Calculated properties

- AlMe2Cl adsorbed on bare β-Mo2N(001), molecular adsorption, coverage 0.69 nm⁻²: r²SCAN+rVV10 (remark: the surface is metastable, as it has a lower form) shortest Al_ads–Mo_surf bond distance 2.70 Å, shortest C_ads–Mo_surf bond distance 2.62 Å, shortest Cl_ads–Mo_surf bond distance 2.54 Å, largest Al-Cl bond length change upon adsorption 0.199 Å, largest Al-C bond length change upon adsorption 0.068 Å, largest C-H bond length change upon adsorption 0.021 Å